{"formula": "magnesium replacing aluminum paired with a vacancy of nitrogen at the 180-degree domain wall on (10-10) in wurtzite AlN", "case": "the zigzag inversion boundary IDB*, charge +2, defect at (0.333, 0.667, 0) and (0.333, 0.667, -0.5) of the non-polar parent's cell, one defect per 93 Å² of wall, wall moving held flat", "xc": "PBEsol on r²SCAN+rVV10 geometries", "remark": "not checked against measurements; uncorrected for its images' field, which can attract the wall", "barrier to the wall stepping through the defect in the more favorable direction [eV]": 1.890, "barrier to the wall stepping through the defect in the less favorable direction [eV]": 3.003, "overall energy barrier for the domain wall to pass the defect, easier direction [eV]": 3.527, "highest overall energy barrier for domain-wall motion past the defect in the harder direction [eV]": 3.555}
{"formula": "polar orthorhombic Pca2₁ ZrO2 with La on an Zr site paired with a vacant O site at the 180° domain wall on (010)", "case": "with the tetragonal pattern reversed and the polar layers in register, which is locally Pbca, charge +1, defect at (0, 0, 0) and (-0.25, -0.25, -0.25) of the non-polar parent's cell, 3-fold O site, one defect per 54 Å² of wall, wall moving with oxygen crossing the cation plane", "xc": "LDA on r²SCAN+rVV10 geometries", "remark": "not checked against measurements; the defect changes its form as the wall passes; a layer can be half reversed, so the wall's places are only nominal; uncorrected for its images' field, which can attract the wall", "barrier to the wall stepping through the defect in the more favorable direction [eV]": 0.645, "barrier to the wall stepping through the defect in the less favorable direction [eV]": 1.850, "overall energy barrier for the domain wall to pass the defect, easier direction [eV]": 0.782, "highest overall energy barrier for domain-wall motion past the defect in the harder direction [eV]": 1.981}
{"formula": "a vacancy of Pb at the 180° domain wall on (100) in tetragonal PbTiO3", "case": "with a and b clamped to SrTiO3, charge -2, defect at (0, 0, 0) of the non-polar parent's cell, one defect per 65 Å² of wall, wall moving held flat", "xc": "r²SCAN on r²SCAN+rVV10 geometries", "remark": "not checked against measurements; uncorrected for its images' field, which can attract the wall", "barrier to the wall stepping through the defect in the more favorable direction [eV]": 0.254, "barrier to the wall stepping through the defect in the less favorable direction [eV]": 0.381, "overall energy barrier for the domain wall to pass the defect, easier direction [eV]": 0.525, "highest overall energy barrier for domain-wall motion past the defect in the harder direction [eV]": 0.526}
{"formula": "a vacancy of O at the 180° domain wall on (010) in polar orthorhombic (Pca21) Hf0.5Zr0.5O2", "case": "with the tetragonal pattern reversed and the polar layers in register, which is locally Pbca, cations ordered in planes that alternate along c, charge +2, defect at (0.25, 0.25, 0.25) of the non-polar parent's cell, 4-fold O site, one defect per 53 Å² of wall, wall moving with oxygen crossing the cation plane", "xc": "HSE06 on r²SCAN+rVV10 geometries", "remark": "not checked against measurements; uncorrected for its images' field, which can attract the wall", "barrier to the wall stepping through the defect in the more favorable direction [eV]": 1.341, "barrier to the wall stepping through the defect in the less favorable direction [eV]": 1.385, "overall energy barrier for the domain wall to pass the defect, easier direction [eV]": 1.403, "highest overall energy barrier for domain-wall motion past the defect in the harder direction [eV]": 1.451}
{"formula": "Sr-for-Hf substitution at the (100)-plane 180° ferroelectric domain wall in o-phase (Pca2_1) Hf0.5Zr0.5O2", "case": "with the tetragonal pattern reversed and the polar layers in register, cations ordered in planes that alternate along c, charge -2, defect at (0, 0, 0) of the non-polar parent's cell, one defect per 51 Å² of wall, wall moving with oxygen crossing the cation plane", "xc": "r²SCAN+rVV10", "remark": "not checked against measurements; uncorrected for its images' field, which can attract the wall", "barrier to the wall stepping through the defect in the more favorable direction [eV]": 0.055, "barrier to the wall stepping through the defect in the less favorable direction [eV]": 0.303, "overall energy barrier for the domain wall to pass the defect, easier direction [eV]": 0.447, "highest overall energy barrier for domain-wall motion past the defect in the harder direction [eV]": 0.480}
{"formula": "Yb substituting for Li at a (11-20)-oriented 180° domain wall in R3c LiNbO3", "case": "the Y wall, charge +2, defect at (0.25, 0.25, 0.25) of the non-polar parent's rhombohedral cell, one defect per 82 Å² of wall", "xc": "PBEsol on r²SCAN+rVV10 geometries", "remark": "not checked against measurements; uncorrected for its images' field, which can attract the wall", "barrier to the wall stepping through the defect in the more favorable direction [eV]": 0.177, "barrier to the wall stepping through the defect in the less favorable direction [eV]": 0.182, "overall energy barrier for the domain wall to pass the defect, easier direction [eV]": 0.261, "highest overall energy barrier for domain-wall motion past the defect in the harder direction [eV]": 0.272}
{"formula": "Si-for-Hf substitution at the (010)-plane 180° ferroelectric domain wall in o-phase (Pca2_1) HfO2", "case": "with the tetragonal pattern reversed and the polar layers in register, which is locally Pbca, charge 0, defect at (0, 0, 0) of the non-polar parent's cell, one defect per 106 Å² of wall, wall moving with oxygen crossing the cation plane", "xc": "r²SCAN on r²SCAN+rVV10 geometries", "remark": "not checked against measurements", "barrier to the wall stepping through the defect in the more favorable direction [eV]": 1.019, "barrier to the wall stepping through the defect in the less favorable direction [eV]": 1.452, "overall energy barrier for the domain wall to pass the defect, easier direction [eV]": 1.912, "highest overall energy barrier for domain-wall motion past the defect in the harder direction [eV]": 1.920, "barrier to domain-wall motion in the defect-free reference, same wall area [eV]": 1.609}
{"formula": "C_N at the 180° (10-10) domain wall in wurtzite AlN", "case": "the zigzag inversion boundary IDB*, charge -1, one defect per 93 Å² of wall, wall moving held flat", "xc": "PBEsol on r²SCAN+rVV10 geometries", "remark": "not checked against measurements; uncorrected for its images' field, which can attract the wall", "barrier to the wall stepping through the defect in the more favorable direction [eV]": 2.700, "barrier to the wall stepping through the defect in the less favorable direction [eV]": 2.786, "overall energy barrier for the domain wall to pass the defect, easier direction [eV]": 2.926, "highest overall energy barrier for domain-wall motion past the defect in the harder direction [eV]": 2.945}
{"formula": "Ga-for-Zr substitution at the (010)-plane 180° ferroelectric domain wall in o-phase (Pca2_1) ZrO2", "case": "with the tetragonal pattern reversed and the polar layers in register, which is locally Pbca, charge -1, defect at (0, 0, 0) of the non-polar parent's cell, one defect per 54 Å² of wall, wall moving with oxygen crossing the cation plane", "xc": "HSE06 on r²SCAN+rVV10 geometries", "remark": "not checked against measurements; uncorrected for its images' field, which can attract the wall", "barrier to the wall stepping through the defect in the more favorable direction [eV]": 0.701, "barrier to the wall stepping through the defect in the less favorable direction [eV]": 0.920, "overall energy barrier for the domain wall to pass the defect, easier direction [eV]": 1.004, "highest overall energy barrier for domain-wall motion past the defect in the harder direction [eV]": 1.008}
{"formula": "Hf substituting for Nb at a (11-20)-oriented 180° domain wall in R3c LiNbO3", "case": "the Y wall, charge -1, defect at (0.5, 0.5, 0.5) of the non-polar parent's rhombohedral cell, one defect per 82 Å² of wall", "xc": "r²SCAN+rVV10", "remark": "not checked against measurements; uncorrected for its images' field, which can attract the wall", "barrier to the wall stepping through the defect in the more favorable direction [eV]": 0.126, "barrier to the wall stepping through the defect in the less favorable direction [eV]": 0.127, "overall energy barrier for the domain wall to pass the defect, easier direction [eV]": 0.329, "highest overall energy barrier for domain-wall motion past the defect in the harder direction [eV]": 0.330}
{"formula": "Ce in place of Hf at the 180° domain wall on (010) in polar orthorhombic (Pca21) HfO2", "case": "with the tetragonal pattern reversed and the polar layers in register, which is locally Pbca, charge 0, defect at (0, 0, 0) of the non-polar parent's cell, one defect per 53 Å² of wall, wall moving with oxygen crossing the cation plane", "xc": "r²SCAN+rVV10", "remark": "not checked against measurements", "barrier to the wall stepping through the defect in the more favorable direction [eV]": 0.877, "barrier to the wall stepping through the defect in the less favorable direction [eV]": 0.933, "overall energy barrier for the domain wall to pass the defect, easier direction [eV]": 0.914, "highest overall energy barrier for domain-wall motion past the defect in the harder direction [eV]": 0.933, "barrier to domain-wall motion in the defect-free reference, same wall area [eV]": 0.826}
{"formula": "Zn-site vacancy defect within a 180° ferroelectric domain wall lying in the (21-30) plane of wurtzite ZnO", "case": "an IDB* with a kink every 2½ cells, whose step moves those kinks, charge -2, one defect per 89 Å² of wall", "xc": "r²SCAN on r²SCAN+rVV10 geometries", "remark": "not checked against measurements; uncorrected for its images' field, which can attract the wall", "barrier to the wall stepping through the defect in the more favorable direction [eV]": 0.152, "barrier to the wall stepping through the defect in the less favorable direction [eV]": 0.152, "overall energy barrier for the domain wall to pass the defect, easier direction [eV]": 0.833, "highest overall energy barrier for domain-wall motion past the defect in the harder direction [eV]": 0.971}
{"formula": "Sc in place of Hf at the 180° domain wall on (010) in polar orthorhombic (Pca21) HfO2", "case": "with the tetragonal pattern reversed and the polar layers in register, which is locally Pbca, charge -1, defect at (0, 0, 0) of the non-polar parent's cell, one defect per 53 Å² of wall, wall moving with oxygen crossing the cation plane", "xc": "PBEsol on r²SCAN+rVV10 geometries", "remark": "not checked against measurements; uncorrected for its images' field, which can attract the wall", "barrier to the wall stepping through the defect in the more favorable direction [eV]": 0.877, "barrier to the wall stepping through the defect in the less favorable direction [eV]": 0.883, "overall energy barrier for the domain wall to pass the defect, easier direction [eV]": 0.877, "highest overall energy barrier for domain-wall motion past the defect in the harder direction [eV]": 0.883}
{"formula": "Ta in place of Al at the 180° domain wall on (21-30) in wurtzite AlN", "case": "an IDB* with a kink every 2½ cells, whose step moves those kinks, charge +2, one defect per 82 Å² of wall", "xc": "r²SCAN on r²SCAN+rVV10 geometries", "remark": "not checked against measurements; uncorrected for its images' field, which can attract the wall", "barrier to the wall stepping through the defect in the more favorable direction [eV]": 0.678, "barrier to the wall stepping through the defect in the less favorable direction [eV]": 0.678, "overall energy barrier for the domain wall to pass the defect, easier direction [eV]": 1.125, "highest overall energy barrier for domain-wall motion past the defect in the harder direction [eV]": 1.188}
{"formula": "Mg_Ga at the 180° (10-10) domain wall in wurtzite GaN", "case": "the zigzag inversion boundary IDB*, charge -1, one defect per 99 Å² of wall, wall moving held flat", "xc": "HSE06 on r²SCAN+rVV10 geometries", "remark": "not checked against measurements; uncorrected for its images' field, which can attract the wall", "barrier to the wall stepping through the defect in the more favorable direction [eV]": 3.373, "barrier to the wall stepping through the defect in the less favorable direction [eV]": 3.565, "overall energy barrier for the domain wall to pass the defect, easier direction [eV]": 3.545, "highest overall energy barrier for domain-wall motion past the defect in the harder direction [eV]": 3.565}
{"formula": "P_N at the 180° (11-20) domain wall in wurtzite AlN", "case": "the armchair inversion boundary, charge 0, one defect per 107 Å² of wall, wall moving held flat", "xc": "r²SCAN+rVV10", "remark": "not checked against measurements", "barrier to the wall stepping through the defect in the more favorable direction [eV]": 1.835, "barrier to the wall stepping through the defect in the less favorable direction [eV]": 1.835, "overall energy barrier for the domain wall to pass the defect, easier direction [eV]": 2.237, "highest overall energy barrier for domain-wall motion past the defect in the harder direction [eV]": 2.237, "barrier to domain-wall motion in the defect-free reference, same wall area [eV]": 2.042}